Task: estimate the DFT (r2SCAN) result for BaIr$_{2}$Sn$_{2}$(1 0 0) surface (space group P4/nmm, no. 129) (thickness t = 4.5 Å).
Answer: near-Fermi-level density of states (DOS, window half-width ≈ 0.2 eV) 0.529 states/eV per atom

Task: estimate the TM result for ScNi (space group Pm$\bar{3}$m, no. 221).
Answer: near-Fermi-level density of states (DOS, window half-width ≈ 0.2 eV) 0.674 states/eV per atom and average Fermi velocity 5.926 10⁵ m/s

Task: estimate the hybrid DFT (HSE06) result for SrCaAuAl (space group Amm2, no. 38).
Answer: near-Fermi-level density of states (DOS, window half-width ≈ 0.2 eV) 0.693 states/eV per atom and average Fermi velocity 5.234 10⁵ m/s

Q: What does DFT (LDA) give for CoTi$_{2}$Ge$_{2}$(1 0 0) surface (space group P4/mbm, no. 127) (thickness t = 6.1 Å)?
A: The near-Fermi-level density of states (DOS, window half-width ≈ 0.2 eV) is 1.129 states/eV per atom.

Q: What does DFT (r2SCAN) give for a (001) surface slab of Ba$_{2}$Sr$_{2}$Zn (around 13 Å in thickness, indices relative to the ordered structure's axes)?
A: The near-Fermi-level density of states (DOS, window half-width ≈ 0.2 eV) is 1.235 states/eV per atom.

Task: estimate the DFT (PBEsol) result for Mg$_{3}$ZnIn(1 0 0) surface (space group C2/m, no. 12) (thickness t = 10.0 Å).
Answer: near-Fermi-level density of states (DOS, window half-width ≈ 0.2 eV) 0.381 states/eV per atom

Q: What does hybrid DFT (HSE06) give for the (100) surface of LaZrSi (space group P4/nmm) (6.4 Å film)?
A: The near-Fermi-level density of states (DOS, window half-width ≈ 0.2 eV) is 0.749 states/eV per atom.

Task: estimate the MGGAC result for La2Ir (space group P-3m1).
Answer: near-Fermi-level density of states (DOS, window half-width ≈ 0.2 eV) 0.777 states/eV per atom and average Fermi velocity 3.949 10⁵ m/s

Q: What does DFT (PBEsol) give for Ti$_{3}$Se (space group Cmcm, no. 63)?
A: The near-Fermi-level density of states (DOS, window half-width ≈ 0.2 eV) is 0.794 states/eV per atom, the G$_{Hill}$ is 64.47 GPa, the isotropic Young's modulus in the Voigt–Reuss–Hill (VRH) scheme is 167.5 GPa, the Poisson's ratio from the Hill-averaged bulk and shear moduli is 0.299, the polycrystalline longitudinal elastic wave velocity v$_{l}$ is 6.202 km s⁻¹ and the transverse elastic wave velocity in the polycrystal is 3.321 km s⁻¹.

Q: What does DFT (LDA) give for TiNbSi (space group P$\bar{6}$2m, no. 189)?
A: The near-Fermi-level density of states (DOS, window half-width ≈ 0.2 eV) is 0.842 states/eV per atom.

Q: What does DFT (PBEsol) give for CoGa$_{2}$(0 0 1) surface (space group Cmcm, no. 63) (thickness t = 17.2 Å)?
A: The near-Fermi-level density of states (DOS, window half-width ≈ 0.2 eV) is 0.495 states/eV per atom.

Q: What does AM05 give for Mg$_{2}$PtSn (space group P6$_{3}$/mmc, no. 194)?
A: The near-Fermi-level density of states (DOS, window half-width ≈ 0.2 eV) is 0.205 states/eV per atom.

Task: estimate the HSEsol result for Pd$_{2}$B (space group Pnnm, no. 58).
Answer: near-Fermi-level density of states (DOS, window half-width ≈ 0.2 eV) 0.214 states/eV per atom

Task: estimate the BLYP result for a (11$\bar{2}$0) surface slab of TiTaZnC (around 9 Å in thickness, indices relative to the ordered structure's axes).
Answer: near-Fermi-level density of states (DOS, window half-width ≈ 0.2 eV) 0.637 states/eV per atom

Q: What does DFT (PBEsol) give for SrCa$_{2}$Zn$_{3}$(1 1 0) surface (space group P4/mmm, no. 123) (thickness t = 10.4 Å)?
A: The near-Fermi-level density of states (DOS, window half-width ≈ 0.2 eV) is 0.870 states/eV per atom.

Q: What does mBEEF give for Cr$_{4}$Fe$_{5}$ (space group I4/mmm, no. 139)?
A: The near-Fermi-level density of states (DOS, window half-width ≈ 0.2 eV) is 0.654 states/eV per atom, the spin polarization P close to the Fermi level is 17.31 % and the largest local spin magnetic moment μ$_{spin}$ is 2.477 μ_B.

Q: What does DFT (LDA) give for the (10-10) surface of Ca2Mg3Zn (space group P63/mmc) (5.3 Å film)?
A: The near-Fermi-level density of states (DOS, window half-width ≈ 0.2 eV) is 0.878 states/eV per atom.

Q: What does WC give for the (100) surface of Rh3Sn (space group I4/mmm) (7.9 Å film)?
A: The near-Fermi-level density of states (DOS, window half-width ≈ 0.2 eV) is 1.029 states/eV per atom.

Task: estimate the DFT (r2SCAN) result for Fe$_{2}$CoNi(11$\bar{2}$0) surface (space group R3m, no. 160) (thickness t = 7.4 Å) (remark: doubtful: the cells may differ in a second way, such as a distortion that only some of them made, so their differences needn't come from the stated change).
Answer: near-Fermi-level density of states (DOS, window half-width ≈ 0.2 eV) 0.757 states/eV per atom and spin polarization P close to the Fermi level -55.69 %

Task: estimate the DFT (r2SCAN) result for TaPd5Al4 (space group P4/mmm).
Answer: near-Fermi-level density of states (DOS, window half-width ≈ 0.2 eV) 0.423 states/eV per atom

Task: estimate the DFT (PBEsol) result for ScWO$_{4}$(0 1 0) surface (space group Cmmm, no. 65) (thickness t = 3.5 Å).
Answer: near-Fermi-level density of states (DOS, window half-width ≈ 0.2 eV) 0.637 states/eV per atom

Task: estimate the mBEEF result for the (010) surface of PtSeTe (space group C2/m) (6.0 Å film).
Answer: near-Fermi-level density of states (DOS, window half-width ≈ 0.2 eV) 0.564 states/eV per atom

Task: estimate the hybrid DFT (HSE06) result for TiMoCu(1 0 0) surface (space group P4/nmm, no. 129) (thickness t = 7.8 Å).
Answer: near-Fermi-level density of states (DOS, window half-width ≈ 0.2 eV) 0.683 states/eV per atom

Task: estimate the DFT (r2SCAN) result for W$_{7}$Cr$_{6}$(10$\bar{1}$1) surface (space group R$\bar{3}$m, no. 166) (thickness t = 4.1 Å).
Answer: near-Fermi-level density of states (DOS, window half-width ≈ 0.2 eV) 1.122 states/eV per atom, spin polarization P close to the Fermi level 16.47 % and largest local spin magnetic moment μ$_{spin}$ 3.216 μ_B